First-principles data

compound, space group, case, theory, result
Sc6CN2, "C2/m, No. 12", -, r²SCAN, "ρ(300 K) for 8 nm × 8 nm wire (r2SCAN, SOC-corrected where applicable) 31.0 uOhm cm; electron transport relaxation time τtr at 300 K (Drude model, r2SCAN, incl. any SOC correction) 19.2 fs; phonon contribution to the resistivity at 77 K from Ziman's formula with the r2SCAN functional and any spin-orbit coupling (SOC) correction 1.94 uOhm cm; r2SCAN plasma energy including any spin-orbit correction 2.85 eV; phonon-limited (1/ρ)(dρ/dT) at T = 300 K 0.446 % per K; ratio of worst-direction to best-direction resistivity in r2SCAN, after any SOC correction 5.89"
Ti4ON, "Fdd2, No. 43", spin-orbit: if heavy, r²SCAN, "ρ(300 K) for 8 nm × 8 nm wire (r2SCAN, SOC-corrected where applicable) 34.3 uOhm cm"
ZrNb2C3, "P-3m1, No. 164", spin-orbit: if heavy, r²SCAN, "ρ(300 K) for 8 nm × 8 nm wire (r2SCAN, SOC-corrected where applicable) 42.2 uOhm cm"
Zr4N, "P-3m1, No. 164", spin-orbit: if heavy, r²SCAN, "ρ(300 K) for 8 nm × 8 nm wire (r2SCAN, SOC-corrected where applicable) 76.6 uOhm cm"
Zr3ZnO, Cmcm, -, r²SCAN, "ρ(300 K) for 8 nm × 8 nm wire (r2SCAN, SOC-corrected where applicable) 34.0 uOhm cm; electron transport relaxation time τtr at 300 K (Drude model, r2SCAN, incl. any SOC correction) 7.3 fs; phonon contribution to the resistivity at 77 K from Ziman's formula with the r2SCAN functional and any spin-orbit coupling (SOC) correction 8.40 uOhm cm; r2SCAN plasma energy including any spin-orbit correction 3.47 eV; d ln ρe-ph/dT at T = 300 K (r2SCAN, SOC-corrected where applicable) 0.367 % per K; maximum-to-minimum directional resistivity ratio 5.59"
Sc3AlN2, "P6_3/mmc, No. 194", -, r²SCAN, "ρ(300 K) for 8 nm × 8 nm wire (r2SCAN, SOC-corrected where applicable) 31.5 uOhm cm; electron transport relaxation time τtr at 300 K (Drude model, r2SCAN, incl. any SOC correction) 10.5 fs; ρph(77 K) from Ziman's resistivity formula 4.61 uOhm cm; r2SCAN plasma energy including any spin-orbit correction 3.94 eV; d ln ρe-ph/dT at T = 300 K (r2SCAN, SOC-corrected where applicable) 0.381 % per K; ratio of worst-direction to best-direction resistivity in r2SCAN, after any SOC correction 11.02"
Pd3S2, "R32, No. 155", -, r²SCAN, "ρ(300 K) for 8 nm × 8 nm wire (r2SCAN, SOC-corrected where applicable) 51.7 uOhm cm; electron transport relaxation time τtr at 300 K (Drude model, r2SCAN, incl. any SOC correction) 14.1 fs; phonon contribution to the resistivity at 77 K from Ziman's formula with the r2SCAN functional and any spin-orbit coupling (SOC) correction 4.87 uOhm cm; plasma energy ħω_p (r2SCAN) 3.22 eV; d ln ρe-ph/dT at T = 300 K (r2SCAN, SOC-corrected where applicable) 0.372 % per K; ratio of worst-direction to best-direction resistivity in r2SCAN, after any SOC correction 1.07"
Zr2InN, P63/mmc, -, r²SCAN, "ρ(300 K) for 8 nm × 8 nm wire (r2SCAN, SOC-corrected where applicable) 47.8 uOhm cm; Drude transport lifetime τtr at T = 300 K 11.3 fs; phonon contribution to the resistivity at 77 K from Ziman's formula with the r2SCAN functional and any spin-orbit coupling (SOC) correction 3.95 uOhm cm; plasma energy ħω_p (r2SCAN) 3.74 eV; d ln ρe-ph/dT at T = 300 K (r2SCAN, SOC-corrected where applicable) 0.393 % per K; ratio of worst-direction to best-direction resistivity in r2SCAN, after any SOC correction 1.14"
Zr4CN3, R-3m, -, r²SCAN, "ρ(300 K) for 8 nm × 8 nm wire (r2SCAN, SOC-corrected where applicable) 26.2 uOhm cm; electron transport relaxation time τtr at 300 K (Drude model, r2SCAN, incl. any SOC correction) 5.9 fs; phonon contribution to the resistivity at 77 K from Ziman's formula with the r2SCAN functional and any spin-orbit coupling (SOC) correction 1.47 uOhm cm; r2SCAN plasma energy including any spin-orbit correction 6.98 eV; d ln ρe-ph/dT at T = 300 K (r2SCAN, SOC-corrected where applicable) 0.437 % per K; ratio of worst-direction to best-direction resistivity in r2SCAN, after any SOC correction 1.29"
Zr4InGe7, "I-4m2, No. 119", -, r²SCAN, "ρ(300 K) for 8 nm × 8 nm wire (r2SCAN, SOC-corrected where applicable) 52.6 uOhm cm; electron transport relaxation time τtr at 300 K (Drude model, r2SCAN, incl. any SOC correction) 19.2 fs; phonon contribution to the resistivity at 77 K from Ziman's formula with the r2SCAN functional and any spin-orbit coupling (SOC) correction 4.64 uOhm cm; r2SCAN plasma energy including any spin-orbit correction 2.76 eV; phonon-limited (1/ρ)(dρ/dT) at T = 300 K 0.368 % per K; ratio of worst-direction to best-direction resistivity in r2SCAN, after any SOC correction 2.67"
Y2RhGe, "Amm2, No. 38", spin-orbit: if heavy, r²SCAN, "ρ(300 K) for 8 nm × 8 nm wire (r2SCAN, SOC-corrected where applicable) 69.4 uOhm cm"
ZrGeSi, "Cmcm, No. 63", -, r²SCAN, "ρ(300 K) for 8 nm × 8 nm wire (r2SCAN, SOC-corrected where applicable) 42.4 uOhm cm; electron transport relaxation time τtr at 300 K (Drude model, r2SCAN, incl. any SOC correction) 21.9 fs; phonon contribution to the resistivity at 77 K from Ziman's formula with the r2SCAN functional and any spin-orbit coupling (SOC) correction 2.34 uOhm cm; r2SCAN plasma energy including any spin-orbit correction 3.30 eV; d ln ρe-ph/dT at T = 300 K (r2SCAN, SOC-corrected where applicable) 0.386 % per K; ratio of worst-direction to best-direction resistivity in r2SCAN, after any SOC correction 3.81"